Calculated properties

[PBEsol at r²SCAN's lattice] rutile GeO2 (P42/mnm), N on O's site next to N on O's site, charge -1, C1 symmetry, local vibrational mode: the highest of 2 (remark: its lab check passed, but had no case like this): ω_harm = 912 1/cm
[GGA-PBEsol] amorphous SiO2 surface carrying 4.1 × 10¹⁴ OH/cm², band of the symmetric C-H stretch of CH3 bonded to C (mixed with the symmetric C-H stretch of CH2 bonded to C and O; one mode per cell) at the reacting site after the step O-H* + SiMe3(OEt) → O-SiMe2(OEt)* + CH4, cell covering 1.5 square nanometres (remark: such values missed their lab check in r2SCAN+rVV10; one small patch, and a learned potential made the glass; the product may have lower forms): harmonic vibrational wavenumber ν̃ = 2958 1/cm
[HSE06 at r²SCAN's lattice] wurtzite AlN (P6_3mc, no. 186), H at an interstitial site paired with a N self-interstitial, charge +1, C1 symmetry, local vibrational mode: the highest of 4, mainly a stretch of N-H: ω_harm = 3228 1/cm
[HSE06 at r²SCAN's lattice] wurtzite GaN (P6_3mc, no. 186), Mn replacing Ga paired with Si replacing Ga, charge +1, Cs symmetry, local vibrational mode: the 3rd highest of 8 (remark: may lie within the host's longitudinal optical band): ω_harm = 779 1/cm
[r²SCAN+rVV10] amorphous InGaZnO4 surface carrying 6.9 × 10¹⁴ OH/cm², loss peak (mostly the bend of OH bonded to Al and In) in the infrared difference spectrum (after less before, reacting groups only, field normal to the surface, 20 cm-1 line width) of the step O-H* + O-AlCl2* → (O)2AlCl* + HCl (earlier: AlCl3 monomer binds at O-H and loses Cl as HCl), cell covering 1.2 square nanometres (remark: such values missed their lab check in r2SCAN+rVV10; one small patch, and a learned potential made the glass; other bonds also changed, which the equation doesn't show; the product may have lower forms): harmonic vibrational wavenumber ν̃ = 1211 1/cm
[rev-vdW-DF2] clean (0001) surface of ruthenium, band of the symmetric C-H stretch of CH3 bonded to C (2 modes per cell) at the reacting site after the step SiH3(NiPr2) → SiH3* + NiPr2*, cell covering 1.0 square nanometres (remark: such values missed their lab check in r2SCAN+rVV10; the product may have lower forms): harmonic vibrational frequency (intensity-weighted average) = 2950 1/cm
[PBEsol at r²SCAN's lattice] Cu2O (Pn-3m, no. 224), H at an interstitial site, charge 0, D2d symmetry, local vibrational mode: the 2nd highest of 2 found about its light atoms, 2-fold degenerate (remark: its lab check passed, but had no case like this; may lie within the host's longitudinal optical band): ω_harm = 703 1/cm
[RPBE at r²SCAN's lattice] sapphire (Al2O3), Si replacing Al paired with Si replacing Al, charge -2, C3 symmetry, local vibrational mode: the highest of 2, 2-fold degenerate (remark: its lab check passed, but had no case like this): ω_harm = 962 1/cm
[r²SCAN] bixbyite Y2O3, Ge replacing Y paired with Si replacing Y, charge -2, C1 symmetry, local vibrational mode: the 2nd highest of 3, mainly a stretch of O-Si (remark: its lab check passed, but had no case like this): ω_harm = 768 1/cm, wavenumber ν̃ in the harmonic approximation (Si-30 replacing Si-28 on the defect's Si site) = 759 1/cm, harmonic frequency ω with an O atom 1.69 Å away from the defect's Si labeled as ¹⁸O instead of ¹⁶O = 748 1/cm
[r²SCAN+rVV10] clean (110) surface of molybdenum, band of the antisymmetric stretch of H bonded to Mo and Si (mixed with the symmetric stretch of H bonded to Mo and Si; 2 modes per cell) at the reacting site after the step SiH2Cl2 → SiH2Cl* + Cl*, cell covering 1.1 square nanometres (remark: such values missed their lab check in r2SCAN+rVV10; the product may have lower forms): harmonic vibrational frequency (intensity-weighted average) = 968 1/cm, harmonic frequency ω of the deuterated analog (D for H) = 696 1/cm
[rev-vdW-DF2] β-Si3N4(0001) surface terminated with 6.0 NH2 and 6.0 NH per nm², band of the wag of NH2 bonded to Hf and Si (the 2nd highest in wavenumber of 3 such; one mode per cell) at the reacting site after the step N-H* + HfCl4 → N-HfCl3* + HCl, cell covering 1.5 square nanometres (remark: such values missed their lab check in r2SCAN+rVV10; the product may have lower forms): harmonic vibrational wavenumber ν̃ = 889 1/cm
[RPBE at r²SCAN's lattice] monoclinic HfO2, Mg replacing Hf paired with S replacing O, charge +4, at a 3-fold site of O, C1 symmetry, local vibrational mode: the 2nd highest of 2 (remark: its lab check passed, but had no case like this): ω_harm = 955 1/cm
[r²SCAN+rVV10] clean Si0.5Ge0.5(001)-2×1, band of the Si-H stretch of SiH bonded to two Ge and Si (one mode per cell) at the reacting site after the step BH3(g) → BH2* + H* (at the two atoms of one dimer (bare Si and bare Si)), cell covering 2.5 square nanometres (remark: the product may have lower forms): harmonic vibrational wavenumber ν̃ = 2124 1/cm, anharmonic wavenumber estimated from a Morse potential = 2043 1/cm, harmonic frequency ω of the deuterated analog (D for H) = 1527 1/cm
[r²SCAN+rVV10] bare Ir(111), band of the bend of CH bonded to two C and Pt (mixed with the C-C stretch of CH bonded to two C and Pt; the highest in wavenumber of 4 such; one mode per cell) at the reacting site after the step Pt(MeCp)Me3 → Pt(MeCp)Me2* + Me*, 1.0 nm² cell (remark: such values missed their lab check in r2SCAN+rVV10; other bonds also changed, which the equation doesn't show; the product may have lower forms): harmonic vibrational wavenumber ν̃ = 1368 1/cm
[r²SCAN] zinc-blende GaAs, Be replacing Ga paired with S replacing As, charge 0, C3v symmetry, local vibrational mode: the highest of 2, 2-fold degenerate: ω_harm = 473 1/cm, harmonic mode frequency ω (64-site supercell, Brillouin zone sampled at one point) = 476 1/cm
[rev-vdW-DF2] Si(100)-(2×1):H with one H bonded to each Si of every dimer, band of the symmetric C-H stretch of CH2 bonded to two C (one mode per cell) at the reacting site after the step Si-H* + Ru(EtCp)(dmpd) → Si-Ru(EtCp)* + Hdmpd (dmpd = 2,4-dimethylpentadienyl), cell covering 1.2 square nanometres (remark: the product may have lower forms): harmonic vibrational wavenumber ν̃ = 2897 1/cm